DFT results

Q: What does PBEsol give for Ga3PSb2 (space group P3m1) (+4.5% shear strain between [0001] and [11-20])?
A: The near-Fermi-level density of states (DOS, window half-width ≈ 0.2 eV) is 0.051 states/eV per atom, the E_strained − E_unstrained is 5.060 meV per atom and the tangential stress is 1.403 GPa.

Q: What does SG4 give for orthorhombic BiInSb2Te6 (space group Imm2, No. 44) (remark: doubtful)?
A: The near-Fermi-level density of states (DOS, window half-width ≈ 0.2 eV) is 0.462 states/eV per atom.

Task: estimate the r²SCAN result for tetragonal AuInSn2 (space group P4/mmm, No. 123) (remark: doubtful).
Answer: near-Fermi-level density of states (DOS, window half-width ≈ 0.2 eV) 0.428 states/eV per atom and ⟨vF⟩ 8.482 10⁵ m/s

Q: What does HSE06 give for hexagonal BaLaCu4 (space group P6/mmm, No. 191) (in the BaLaZn4 lattice)?
A: The near-Fermi-level density of states (DOS, window half-width ≈ 0.2 eV) is 0.590 states/eV per atom.

Q: What does HSE06 give for MgZn8 (space group I4/mmm)?
A: The near-Fermi-level density of states (DOS, window half-width ≈ 0.2 eV) is 0.258 states/eV per atom.

Task: estimate the MS-B86bl result for cubic Ta3Ni (space group Pm-3n, No. 223) (in the V3Ni lattice).
Answer: near-Fermi-level density of states (DOS, window half-width ≈ 0.2 eV) 0.794 states/eV per atom and largest local spin magnetic moment μ_spin 0.000 μB

Task: estimate the LDA result for tetragonal Ta3Tl (space group P4/mmm, No. 123).
Answer: near-Fermi-level density of states (DOS, window half-width ≈ 0.2 eV) 0.516 states/eV per atom and ⟨vF⟩ 3.678 10⁵ m/s

Q: What does HISS give for tetragonal HfPd2Ni (space group I4/mmm, No. 139)?
A: The near-Fermi-level density of states (DOS, window half-width ≈ 0.2 eV) is 0.298 states/eV per atom and the ⟨vF⟩ is 6.561 10⁵ m/s.